DFT-r2SCAN run on V2AgO6 [P-1], neutral Ag vacancy, 36-atom cell finished: total magnetic moment per cell = 1 μB, largest local magnetic moment (spin contribution) = 0.231 μB
SCAN run on Ta₆VC₇ [R3̄m, no. 166], substitutional W impurity at the Ta site (site 1 of 3), 16.7% W doping finished: DOS near EF (about ±0.4 eV) = 0.364 states/eV per atom
DFT-PBEsol run on Ca₂LaRuO₆ [Pc, no. 7], substitutional N impurity at the O site (site 4 of 6), sublattice concentration 1/24 (remark: not the ground state) finished: total magnetic moment per cell = 9 μB, largest local magnetic moment (spin contribution) = 1.622 μB
DFT-PBEsol run on NbO-type WN, (110)-oriented surface, 12.5 Å thick film finished: DOS near EF (about ±0.2 eV) = 0.445 states/eV per atom
r2SCAN+SOC run on Sr₂PdAg [P2₁/m, no. 11], (010)-oriented surface, 9.2 Å thick film finished: DOS near EF (about ±0.2 eV) = 0.572 states/eV per atom
DFT-PBEsol run on eta2-AlCu [C2/m] finished: DOS near EF (about ±0.4 eV) = 0.213 states/eV per atom
DFT-PBEsol run on Hf₂NbCN₂ [I4mm, no. 107], (110)-oriented surface, 6.7 Å thick film finished: E_vac − EF = 2.84 eV
DFT-r2SCAN run on SrCa₆Mg₂ [P4/mmm, no. 123] finished: unit cell dimension a = 5.289 Å, lattice parameter c = 13.21 Å
DFT-r2SCAN run on B2 MnPd [Pm-3m], In substituting for Mn, 1 in 16 finished: DOS near EF (about ±0.4 eV) = 0.477 states/eV per atom, spin polarization near EF = -4.38 %, total magnetic moment per cell = 4.429 μB, largest local magnetic moment (spin contribution) = 4.124 μB
N12 run on V₃Cr₅ [Cmmm, no. 65], neutral vanadium on the Cr site (site 3 of 3), 32-atom simulation cell finished: DOS near EF (about ±0.4 eV) = 0.863 states/eV per atom
DFT-HSE06 run on FePt₄Pd₄ [I4/mmm, no. 139], (110)-oriented surface, 5.8 Å thick film finished: theoretical bandgap energy = 0.00 eV
DFT-HSE06 run on TiMoCu [P4/nmm, no. 129], substitutional Zr impurity at the Ti site, sublattice concentration 1/8 finished: substitution energy = 0.30 eV
DFT-PBEsol run on Ir₂BiO₆ [P3̄1m, no. 162], (112̄0)-oriented surface, 7.9 Å thick film (remark: not the ground state) finished: total magnetic moment per atom = 0.06 Bohr magnetons per atom
DFT-HSE06 run on CoPt₃Ni₃, thin (010)-oriented layer, ~7 Å thick, indexed on the ordered crystal's axes, outermost Pt replaced by Au finished: total magnetic moment per atom = 0.84 Bohr magnetons per atom
DFT-r2SCAN run on Ba₂LuSbO₆ [Fm3̄m, no. 225], neutral He interstitial, 40-atom simulation cell finished: displacement d_max of the most displaced host atom = 0.192 Å
MACE-MPA-0 (machine-learned potential) run on SrSnZnSb₂ [Cmc2₁, no. 36] finished: elastic Debye temperature θD = 184.8 K
PET-OMat-S (machine-learned potential) run on rhombohedral Sb, substitutional Au dopant, sublattice concentration 1/32 finished: substitution energy = 0.35 eV
HISS+SOC run on TaPd₂ [Immm, no. 71], (100)-oriented surface, 7.1 Å thick film finished: DOS near EF (about ±0.2 eV) = 0.571 states/eV per atom
BEEF-vdW run on V₄FeGe₃ [I4/mcm, no. 140] (remark: doubtful: it includes the strain energy of another functional's geometry) finished: heat of formation = -0.28 eV per atom
DFT-PBEsol run on CuGaSn [R3̄m, no. 166], (112̄0)-oriented surface, 10.7 Å thick film finished: γ_surf = 0.78 J/m2
HSE06+D3(BJ) run on MgV₂O₂F₈ [C2/m, no. 12], ultrathin sheet, layer count 1 (remark: doubtful: it includes the strain energy of another functional's geometry) finished: heat of formation = -2.91 eV per atom
DFT-HSE06 run on BaCaCdPAs [Cmc2₁, no. 36], (100)-oriented surface, 6.5 Å thick film finished: average nearest-neighbor distance = 2.754 Å, film thickness measured between the outermost atomic centers = 4.947 Å, min. internuclear distance = 2.505 Å
r2SCAN+D4 run on InAsS₃ [Pnma, no. 62], substitutional Si impurity at the As site, sublattice concentration 1/8 (remark: doubtful) finished: substitution energy = 0.03 eV
DD-RSH-CAM run on ScZn₃GaO₆ [R3m, no. 160], neutral Zn monovacancy (site 3 of 3), 33-atom simulation cell finished: theoretical HOMO-LUMO gap = 2.305 eV, total magnetic moment per cell = 2 μB, largest local magnetic moment (spin contribution) = 0.829 μB